tetragonal ZnLiSiPN4 (space group I-4) was studied in r²SCAN+rVV10, where its highest ¹⁴N NQR frequency equals 2.036 MHz.